First-principles data

| Crystal | Space group | System | Theory | Remark | Result |
|---|---|---|---|---|---|
| BaSrBi6 | P4/mmm | -2% uniaxial strain along [100] | PET-OMAD-S (machine-learned potential) | - | strain energy 1.411 meV/atom; applied uniaxial stress (σ > 0 for tension) -0.709 GPa |
| monoclinic TiSiO4 | P2, monoclinic | (001) plane strained biaxially by +3.6%, remaining dimensions unchanged | rigid-ion Morse (force field) | - | strain energy 6.082 meV/atom; ⟨σ_∥⟩ (tension positive) 2.542 GPa |
| TaMo5 | Cmmm | +2% biaxial strain in the (001) plane, other dimensions held | GGA-PBE | doubtful | strain energy 22.02 meV/atom |
| Co2PdNiGe4 | Pm | -0.75% biaxial strain in the (001) plane | PET-MAD-S 1.6 (machine-learned potential) | - | strain energy 1.117 meV/atom; ⟨σ_∥⟩ (tension positive) -1.751 GPa |
| ordered SnSe0.5Te0.5 | - | two-dimensional crystal, biaxial in-plane strain ε = +1% | GGA-PBEsol | - | strain energy 2.211 meV/atom; average in-plane stress σ_2D (+ tensile, − compressive) 0.746 N/m |
| cubic SrHfO3 | Pm-3m | -1.6% uniaxial strain along [110] | optB88-vdW | - | strain energy 2.728 meV/atom; applied uniaxial stress (σ > 0 for tension) -3.931 GPa |
| rhombohedral Mg6ZnO7 | R-3m, rhombohedral | (0001) plane strained biaxially by +2.4% | GGA-PBE | - | strain energy 11.68 meV/atom; ⟨σ_∥⟩ (tension positive) 8.025 GPa |
| 3C-SiC | - | [001]–[110] shear strain: +3% | MEAM (force field) | - | strain energy 3.945 meV/atom; tangential stress 4.071 GPa |
| orthorhombic Ti2N2O | Cmc21, orthorhombic | ε_[100] = -1%, uniaxial | GGA-PBE | - | strain energy 0.558 meV/atom; applied uniaxial stress (σ > 0 for tension) -1.053 GPa |
| tetragonal Cs2NaAuCl6 | I4/mmm, tetragonal | (110) plane strained biaxially by +1.2% | PBE+D3(BJ) | - | strain energy 0.926 meV/atom; ⟨σ_∥⟩ (tension positive) 0.385 GPa |
| trigonal ordered In0.5Ga0.5S0.75Se0.25 | P3m1, trigonal | (0001) plane strained biaxially by +1.5%, remaining dimensions unchanged | PET-MAD-S 1.6+D3(BJ) (machine-learned potential) | - | strain energy 4.043 meV/atom; ⟨σ_∥⟩ (tension positive) 1.703 GPa |
| Sn4SSe3 | Pm | +2% uniaxial strain along [001], other dimensions held | rev-vdW-DF2 | - | strain energy 1.609 meV/atom; applied uniaxial stress (σ > 0 for tension) 0.978 GPa |
| MgCd4Te5 | Imm2 | +3.6% biaxial strain in the (010) plane, other dimensions held | MACE-MPA-0 (machine-learned potential) | - | strain energy 21.32 meV/atom; ⟨σ_∥⟩ (tension positive) 2.475 GPa |
| h-BN | P63/mmc | +2% uniaxial strain along [11-20], other dimensions held | LDA | - | strain energy 9.633 meV/atom; applied uniaxial stress (σ > 0 for tension) 17.42 GPa |
| CoAl2O4 spinel | - | (001) plane strained biaxially by +1.2% | rigid-ion Morse (force field) | - | strain energy 1.733 meV/atom; ⟨σ_∥⟩ (tension positive) 2.429 GPa |
| monoclinic AlB5P6 | Cm, monoclinic | +1.6% strain along the [100] axis, no transverse cell relaxation | PET-OMat-S (machine-learned potential) | - | strain energy 2.871 meV/atom; applied uniaxial stress (σ > 0 for tension) 4.365 GPa |
| IrPtCo2Cu2 | P3m1 | +1.5% uniaxial strain along [0001], other dimensions held | SevenNet-l3i5 (machine-learned potential) | - | strain energy 2.908 meV/atom; applied uniaxial stress (σ > 0 for tension) 4.733 GPa |
| monoclinic ordered Cd0.75Zn0.25S0.5Se0.5 | Pm, monoclinic | (001) plane strained biaxially by -2.4% | SevenNet-0 (machine-learned potential) | - | strain energy 7.833 meV/atom; ⟨σ_∥⟩ (tension positive) -2.035 GPa |
| trigonal PbSn2C3 | P3m1, trigonal | ε_[0001] = -2%, uniaxial | PBE+D3 | - | strain energy 5.306 meV/atom; applied uniaxial stress (σ > 0 for tension) -5.008 GPa |
| orthorhombic ordered Ge0.1Si0.9 | Imm2, orthorhombic | [100]–[001] shear strain: +4.5% | GGA-PBEsol | - | strain energy 9.438 meV/atom; tangential stress 3.289 GPa |
| InGaSeTe | P3m1 | +5.4% shear strain between [11-20] and [1-100] | PBE+D3(BJ) | - | strain energy 6.450 meV/atom; tangential stress 1.295 GPa |
| Pt3PdSi4 | Pm | +3.6% shear strain between [001] and [100] | SevenNet-0 (machine-learned potential) | - | strain energy 3.313 meV/atom; tangential stress 1.921 GPa |
| hexagonal SrAu5 | P6/mmm, hexagonal | ε_[0001] = -1.5%, uniaxial | LDA | doubtful | strain energy 2.926 meV/atom |
| osbornite (TiN) | - | ε_[111] = +1.5%, uniaxial | MEAM (force field) | - | strain energy 3.040 meV/atom; applied uniaxial stress (σ > 0 for tension) 6.797 GPa |